First-principles data

## NbWO4 (space group P-6m2)
DFT (r2SCAN) results
computed band gap: 0.00 eV

## GeInSbTe4, sheet
hybrid DFT (HSE06) results
computed band gap: 0.76 eV